{"formula": "cubic CaRhP(001)", "sg": "P213", "case": "film thickness 12.3 Å", "xc": "DFT-PBEsol", "density of states within about 0.2 eV of the Fermi level [states/eV per atom]": 0.507}
{"formula": "monoclinic Ca3Pd4Bi2(110)", "sg": "C2/m", "case": "film thickness 8.4 Å", "xc": "DFT-HSE06", "density of states within about 0.2 eV of the Fermi level [states/eV per atom]": 0.297}
{"formula": "monoclinic VSn2S4Se2", "sg": "C2/m", "case": "atomically thin sheet, layer count 1", "xc": "rev-vdW-DF2", "density of states within about 0.2 eV of the Fermi level [states/eV per atom]": 0.507, "spin polarisation near the Fermi level [%]": 74.53, "largest spin moment on one atom [μB]": 0.979}
{"formula": "tetragonal CoNiCu3(110)", "sg": "I4mm", "case": "film thickness 5.3 Å", "xc": "DFT-HSE06", "remark": "doubtful: the cells may be in different spin or electronic states, so their differences needn't come from the stated change", "density of states within about 0.2 eV of the Fermi level [states/eV per atom]": 0.267, "spin polarisation near the Fermi level [%]": -7.84, "largest spin moment on one atom [μB]": 1.982}
{"formula": "hexagonal UCuGe(11-20)", "sg": "P-6m2", "case": "film thickness 4.1 Å", "xc": "LDA+SOC", "density of states within about 0.2 eV of the Fermi level [states/eV per atom]": 2.723}
{"formula": "LaScSe2", "sg": "R-3m", "xc": "DFT (LDA)", "density of states within about 0.2 eV of the Fermi level [states/eV per atom]": 0.550, "mean Fermi velocity [10⁵ m/s]": 5.605}
{"formula": "rhombohedral Sc4Rh2CoPd(10-10)", "sg": "R-3m", "case": "film thickness 3.9 Å", "xc": "HISS", "density of states within about 0.2 eV of the Fermi level [states/eV per atom]": 0.437}
{"formula": "tetragonal BaGa3Al(100)", "sg": "I4mm", "case": "film thickness 9.1 Å", "xc": "rev-vdW-DF2", "density of states within about 0.2 eV of the Fermi level [states/eV per atom]": 0.563}
{"formula": "hexagonal Sc3ZnAl3Ge2(10-10)", "sg": "P-62m", "case": "film thickness 5.9 Å", "xc": "HISS", "density of states within about 0.2 eV of the Fermi level [states/eV per atom]": 0.277}
{"formula": "Zr2TiN", "sg": "Immm", "xc": "DFT-HSE06", "density of states within about 0.2 eV of the Fermi level [states/eV per atom]": 0.375, "mean Fermi velocity [10⁵ m/s]": 4.586}
{"formula": "tetragonal Ru2AlSi(110)", "sg": "P4/mmm", "case": "film thickness 6.2 Å", "xc": "DFT-r2SCAN", "remark": "doubtful", "density of states within about 0.2 eV of the Fermi level [states/eV per atom]": 0.587}
{"formula": "tetragonal ZrCd(110)", "sg": "P4/nmm", "case": "film thickness 4.3 Å", "xc": "DFT (LDA)", "density of states within about 0.2 eV of the Fermi level [states/eV per atom]": 1.087}
{"formula": "monoclinic SrPt2SnAs(010)", "sg": "P21/m", "case": "film thickness 4.5 Å", "xc": "DFT-r2SCAN", "density of states within about 0.2 eV of the Fermi level [states/eV per atom]": 0.362}
{"formula": "La5Ag4Cu", "sg": "P4/mmm", "case": "(101) surface, 7.2 Å film", "xc": "DFT-r2SCAN", "density of states within about 0.2 eV of the Fermi level [states/eV per atom]": 1.129}
{"formula": "orthorhombic WPt5(010)", "sg": "Cmmm", "case": "film thickness 17.6 Å", "xc": "r2SCAN+SOC", "density of states within about 0.2 eV of the Fermi level [states/eV per atom]": 0.927}
{"formula": "rhombohedral Hf2TiVN4(11-20)", "sg": "R-3m", "case": "film thickness 6.2 Å", "xc": "DFT-PBEsol", "density of states within about 0.2 eV of the Fermi level [states/eV per atom]": 0.605}
{"formula": "rhombohedral CaPdZnGa(11-20)", "sg": "R3m", "case": "film thickness 8.7 Å", "xc": "DFT-PBEsol", "density of states within about 0.2 eV of the Fermi level [states/eV per atom]": 0.674}
{"formula": "monoclinic Mg3Rh2Zn4(100)", "sg": "C2/m", "case": "film thickness 8.3 Å", "xc": "HSE12s", "density of states within about 0.2 eV of the Fermi level [states/eV per atom]": 0.280}
{"formula": "tetragonal Zr5Rh4Cu(110)", "sg": "P4/mmm", "case": "film thickness 9.3 Å", "xc": "r2SCAN+SOC", "density of states within about 0.2 eV of the Fermi level [states/eV per atom]": 0.755}
{"formula": "Zr3Fe2Rh", "case": "(110) film, about 9 Å thick ({110} on the underlying cubic axes), with Co for the outermost Fe", "xc": "HSE12", "density of states within about 0.2 eV of the Fermi level [states/eV per atom]": 0.346, "spin polarisation near the Fermi level [%]": -5.97, "largest spin moment on one atom [μB]": 2.205}
{"formula": "orthorhombic AgCu2Al(100)", "sg": "Pmmn", "case": "film thickness 8.6 Å", "xc": "HSEsol", "density of states within about 0.2 eV of the Fermi level [states/eV per atom]": 0.307}
{"formula": "YNi2Cu4", "case": "film with its surfaces parallel to the (101) planes, ≈8-Å-thick layer, indices in the ordered crystal's lattice basis", "xc": "MS-PBEl", "density of states within about 0.2 eV of the Fermi level [states/eV per atom]": 0.625}
{"formula": "monoclinic Nb2WMo6(100)", "sg": "C2/m", "case": "film thickness 6.1 Å", "xc": "DFT-HSE06", "density of states within about 0.2 eV of the Fermi level [states/eV per atom]": 0.638}
{"formula": "tetragonal Fe2Co(110)", "sg": "I4/mmm", "case": "film thickness 5.9 Å", "xc": "HSE12s", "remark": "doubtful: the cells may be in different spin or electronic states, so their differences needn't come from the stated change", "density of states within about 0.2 eV of the Fermi level [states/eV per atom]": 0.262, "spin polarisation near the Fermi level [%]": 0.84, "largest spin moment on one atom [μB]": 3.375}
{"formula": "hexagonal Mg2Ga(10-10)", "sg": "P-62m", "case": "film thickness 9.4 Å", "xc": "vdW-DF2", "density of states within about 0.2 eV of the Fermi level [states/eV per atom]": 0.331}
{"formula": "InBi", "case": "film with its surfaces parallel to the (010) planes, thickness ≈ 8 Å, indices referred to the ordered cell, Tl substituted for the outermost In", "xc": "WC", "remark": "doubtful", "density of states within about 0.2 eV of the Fermi level [states/eV per atom]": 0.597}
{"formula": "Ir", "case": "film with its surfaces parallel to the (0001) planes, with a thickness of about 13 Å", "xc": "DFT-HSE06", "density of states within about 0.2 eV of the Fermi level [states/eV per atom]": 0.807}
{"formula": "monoclinic La2Cu2O5(100)", "sg": "C2/m", "case": "film thickness 6.1 Å", "xc": "OFR2", "density of states within about 0.2 eV of the Fermi level [states/eV per atom]": 0.279}
{"formula": "Mg5Bi", "case": "(10-10) film, about 8 Å thick ({11-20} on the underlying hexagonal axes), with In for the outermost Mg", "xc": "HSEsol", "remark": "doubtful", "density of states within about 0.2 eV of the Fermi level [states/eV per atom]": 0.301}
{"formula": "monoclinic Sc2W2C3(110)", "sg": "C2/m", "case": "film thickness 9.1 Å", "xc": "WC", "density of states within about 0.2 eV of the Fermi level [states/eV per atom]": 0.589}
{"formula": "tetragonal Fe4Co3PtNi2(110)", "sg": "P4mm", "case": "film thickness 8.0 Å", "xc": "SOGGA", "density of states within about 0.2 eV of the Fermi level [states/eV per atom]": 0.825, "spin polarisation near the Fermi level [%]": -57.53, "largest spin moment on one atom [μB]": 2.940}
{"formula": "Sc3CP", "sg": "Cmcm", "case": "(110) surface, 10.0 Å film", "xc": "r2SCAN+D3(BJ)", "density of states within about 0.2 eV of the Fermi level [states/eV per atom]": 0.784}